Computed values

Crystal & Symmetry & Case & Functional & Remark & Result \\
\hline
gas-phase abstraction Ru(C2H5)Cp(CO)2 + Cl → Ru(CH3CH)Cp(CO)2 + HCl & - & - & ωB97X-D3(BJ) & - & d(C-H) for the reacting bond of reactant 1 1.10 Å; Mayer bond order of the first reactant's reacting carbon–hydrogen bond 0.95; Hirshfeld charge of Ru in the first reactant 0.33 e; Hirshfeld atomic charge of the carbon at the reaction centre in the first reactant -0.20 e \\
β-phase Si₃N₄ (0001) surface with areal densities of 6.0 NH₂/nm² and 6.0 NH/nm² & - & band of the twist of NH2 bonded to Hf and Si (mixed with the wag of NH2 bonded to Hf and Si; one mode per cell) at the reacting site after the step N-H* + HfI4 → N-HfI3* + HI, slab model with a cell area of 1.5 nm² & r2SCAN+rVV10 & not checked against measurements; the product may have lower forms & infrared band strength per cell for out-of-plane polarisation 3.7 km/mol \\
NH₃* → NH₂* + H* on Ir(111) precovered with 2.9 CH₂CHCH₂/nm² & - & periodic surface cell of 1.03 square nanometres & rev-vdW-DF2 & this method missed its lab check on clean surfaces' barriers & ETS − EIS, with the adsorbed reactant as initial state 1.12 eV; reverse activation barrier from the separately adsorbed products 1.08 eV; TS energy vs. gas-phase reactant 0.33 eV; change in transition-state energy from the clean surface, with both energies relative to the gas 0.31 eV \\
zinc-blende GaAs & F-43m & interstitial Pt, net spin 1 μB at charge +1 and 0 μB at charge 0 & DD-r2SCAN & - & transition level ε(+/0) measured from the VBM 0.26 eV; transition level ε(+/0) measured down from the CBM 1.09 eV \\
gaseous (SiMeCl2)2 & - & name: 1,1,2,2-tetrachloro-1,2-dimethyldisilane & binary-encounter-Bethe (BEB) theory on G0W0 levels//ωB97X-D3(BJ) & not checked against measurements & electron-impact ionisation rate coefficient for Maxwellian electrons at kT = 2 eV 4.5e-16 m³/s; electron-impact ionisation rate coefficient for Maxwellian electrons at kT = 3 eV 4.4e-15 m³/s; electron-impact ionisation rate coefficient for Maxwellian electrons at kT = 5 eV 3.3e-14 m³/s; electron-impact ionisation rate coefficient for Maxwellian electrons at kT = 10 eV 1.8e-13 m³/s \\
amorphous indium-gallium oxide (1:5 In:Ga) & - & O atom (bonded to 1 In and 2 Ga; 3.20 Å from the defect) at an O vacancy (charge +2; the missing O was bonded to 3 Ga; nearest metals Ga at 1.6 Å, Ga at 2.0 Å, Ga at 2.1 Å, In at 2.9 Å and Ga at 3.6 Å) & DFT (r2SCAN) & such values missed their lab check; a learned potential made the glass & ¹⁷O NMR quadrupolar coupling parameter C_Q 4.96 MHz; asymmetry ηQ of the quadrupole coupling tensor 0.29 \\
MgO & - & Ni dopant on a Mg site (Ni_Mg), net spin moment: 0 μB for charge +2, 1 μB for charge +1 & DD-r2SCAN & a lower electronic state was found; such barriers missed their lab check, and real ones can be far lower & height of the crossing point above the initial-state minimum in the configuration coordinate diagram, hole capture at q = +1 0.04 eV; Marcus barrier for hole capture in charge state +1 0.04 eV \\
MgZn₃Se₄ & #215 & Nb dopant on a Mg site (Nb_Mg), alloy with an ordered atomic arrangement & DD-RSH-CAM & - & most positive thermodynamically stable charge state 3 e; lowest stable charge state 0.00 e \\
a-In–Ga–Zn–O with cation ratio In:Ga:Zn = 1:1:4 & - & Zn atom (bonded to 5 O; 3.86 Å from the defect) at an O vacancy holding one H (charge +1; as H on metal; the missing O was bonded to 2 In and 2 Zn; nearest metals In at 1.9 Å, Zn at 2.0 Å, Zn at 2.2 Å, In at 3.0 Å and Ga at 3.0 Å) & DFT (r2SCAN) & such values missed their lab check; a learned potential made the glass & C_Q(⁶⁷Zn) -30.0 MHz; asymmetry ηQ of the quadrupole coupling tensor 0.78 \\
Mo(CH₂CHCHCH₂)₃* → Mo(CH₂CHCHCH₂)₂(CH₂CHCHCH)* + H* on Mo(110) precovered with 9.1 NH/nm² & - & periodic surface cell of 1.75 square nanometres & harmonic transition-state theory on rev-vdW-DF2 & this method missed its lab check on clean surfaces' barriers; the layer has a lower arrangement that the search missed; the barrier may be too low, as DFT didn't follow the whole path; any barrier to entering the layer is left out; may be too fast, as any rise to the separated fragments isn't counted & log10 of the reactive uptake coefficient at 300 °C, excluding site blocking by the layer 0.0 \\
aqueous cleavage of the Si-O bond of SiF-O at a bridgehead of the cage Si(OSiH2O)3SiH (a cluster model of SiO2) by HF with H3O⁺ & - & associative reaction path, 1 M etchant as a preformed complex, 3 added explicit waters & LC-ωPBE-D3(BJ)/SMD//B3LYP-D4 & this method missed its lab check & relative Gibbs energy of the pre-reactive complex (25 °C, separated reactants as zero) 35.8 kJ/mol; free energy of TS1 (Si–F formation with H transfer) relative to the isolated reactants at 25 °C 70.3 kJ/mol; ΔG(INT1, adduct) at 25 °C relative to separated reactants 59.1 kJ/mol; G(INT2, adduct) − G(separated reactants) at 25 °C 52.7 kJ/mol; Gibbs free energy of the product complex relative to the separated reactants at 25 °C 15.5 kJ/mol \\
inward migration of Si at the (100) surface of ferromagnetic Ni & - & Si coverage 1.8 nm⁻², inward, lowest-energy surface site → lowest-energy site at 2.15–4.3 Å depth & BEEF-vdW + harmonic transition-state theory on rescaled rev-vdW-DF2 geometries and vibrations & not checked against measurements; the saddle leads to a state with a displaced host atom & decadic logarithm of the 200 °C rate coefficient in s⁻¹ -19.2; decadic logarithm of the 300 °C rate coefficient in s⁻¹ -13.7; decadic logarithm of the 400 °C rate coefficient in s⁻¹ -9.8 \\
the reactant complex of the gas-phase protolysis SnCl2 + CH3C(O)OH → Sn(CH3C(O)O)Cl + HCl & - & singlet & PBE0-D3(BJ)//ωB97X-D3(BJ) & not checked against measurements & enthalpy relative to the separated reactants at 298 K -89.9 kJ/mol \\
amorphous indium-gallium oxide (3:1 In:Ga) & - & O atom (of a hydroxyl; neighbours In at 2.13 Å (which has 6 O), Ga at 2.20 Å (5 O), In at 2.25 Å (6 O); H at 0.974 Å; 0.97 Å from the defect) at interstitial H (charge +1; as a hydroxyl; nearest metals Ga at 2.2 Å, In at 2.6 Å, In at 2.6 Å, In at 2.7 Å and In at 2.7 Å), 1 eV broadening applied, energy calibrant: measured ZnO peak & r2SCAN with half a core hole & such values missed their lab check; a learned potential made the glass & O K-edge XAS peak position (5th of 5 peaks) 546.3 eV \\
the reaction Ru(PhEt)(chd)* → Ru(chd)* + PhEt* on Ru(10-15) precovered with 5.9 NH per nm² & - & 1.69 nm² cell, PhEt: ethylbenzene, chd: 1,3-cyclohexadiene & harmonic transition-state theory on rev-vdW-DF2 & this method missed its lab check on clean surfaces' barriers; a bond is so stretched that an adsorbate may be little more than its pieces; the layer rearranges into a higher form than its reference, and a lower one may exist; an adsorbate's ring lies on the surface, and has nearly left its metal; it may split as it lands; the search may have missed a lower arrangement of the layer; may be too fast, as any rise to the separated fragments isn't counted & log10(k1/s⁻¹), forward step, T = 200 °C 8.3; log10(k1/s⁻¹), forward step, T = 300 °C 9.1; log10(k1/s⁻¹), forward step, T = 400 °C 9.7 \\
monoclinic HfO₂(-111) with hydroxyl coverages of 2.3 OH/nm² (terminal) and 2.3 OH/nm² (bridging) & - & reaction O-H* + VCl4 → O-VCl3* + HCl (first ligand exchange), 1.31 nm² simulation cell & HSE06-D3(BJ)//r2SCAN+rVV10 & not checked against measurements & reaction energy for the lowest-energy site found, between separated reactants and separated products -2.34 eV \\
C migration (inward) at Al₃Ta(110) (Al termination) & - & 1.4 C/nm², most stable site at depth ≤ 2.15 Å → most stable site at 2.15–5 Å depth & BEEF-vdW + harmonic transition-state theory on rescaled rev-vdW-DF2 geometries and vibrations & not checked against measurements; a whole plane shifted sideways, so it may depend on the slab's size; a lower route may have been missed & decadic logarithm of the 200 °C rate coefficient in s⁻¹ -13.2; decadic logarithm of the 300 °C rate coefficient in s⁻¹ -8.6; decadic logarithm of the 400 °C rate coefficient in s⁻¹ -5.3 \\
reaction AlH3(N(CH3)3)* → AlH3* + N(CH3)3* on Al-terminated RuAl(100) precovered with 7.4 CO per nm² & - & periodic surface cell of 1.07 square nanometres & r2SCAN+rVV10//rev-vdW-DF2 & the same calculation in rev-vdW-DF2 missed its lab check on clean surfaces' barriers; only an estimate, as no saddle converged & ETS − EIS, with the adsorbed reactant as initial state 1.42 eV; TS energy vs. gas-phase reactant -1.30 eV; change in transition-state energy from the clean surface, with both energies relative to the gas 0.14 eV \\
gas-phase dissociation La(allyl)3⁺ → La(allyl)2 + allyl⁺ & - & - & ωB97M-V//ωB97X-D3(BJ) & not checked against measurements & fragmentation energy at 0 K 4.28 eV \\
aqueous cleavage of the Si-O bond of Si(OH)₃-OB(OH)₂ (a cluster model of borosilicate glass) by HF₂⁻ with NH₄⁺ & - & associative reaction path, 1 M etchant as a preformed complex, 3 added explicit waters & B3LYP-D4/C-PCM & this method missed its lab check & free energy difference at 25 °C between the two points that fix the ωB97M-V barrier (upper minus lower) 38.8 kJ/mol \\
SiHCl₃ on Si-terminated tetragonal WSi₂(112) with 6.4 preadsorbed Br atoms per nm² & - & periodic surface cell of 1.24 square nanometres & optB88-vdW//rev-vdW-DF2 & the same calculation in rev-vdW-DF2 missed its lab check on clean surfaces; the surface itself rearranges; the layer has a lower arrangement that the search missed & adsorption energy (negative values indicate binding) -0.50 eV; E_ads − E_ads(clean surface), positive if weaker 0.00 eV \\
the reaction SiH3N(CH3)2* → SiH2N(CH3)2* + H* on Si-terminated IrSi(011) (axes b < a < c) precovered with 5.1 F per nm² & - & 1.57 nm² cell & harmonic transition-state theory on rev-vdW-DF2 & this method missed its lab check on clean surfaces' barriers; any barrier to entering the layer is left out; only an estimate, as no saddle converged; may be too fast, as any rise to the separated fragments isn't counted & log10 of the reactive uptake coefficient at 300 °C, excluding site blocking by the layer 0.0 \\
initially clean diamond(100)-(2×1) with symmetric dimers after adsorption of 7.9 Cl atoms per nm² & - & reaction HCl(g) → Cl(surface) + 1/2 H2(g), in-plane supercell area: 1.01 nm2 & rev-vdW-DF2//r2SCAN+rVV10 & r2SCAN+rVV10 missed its lab check on metals; r2SCAN+rVV10's magnetism here may be an artefact & mean reaction energy between zero coverage and this coverage -1.17 eV \\
TiN & #225 & vacancy-mediated Sb diffusion, replacing titanium, with a titanium-site vacancy as its partner & DFT (r2SCAN) & this method missed its lab check & activation energy of diffusion at a fixed vacancy concentration 3.39 eV \\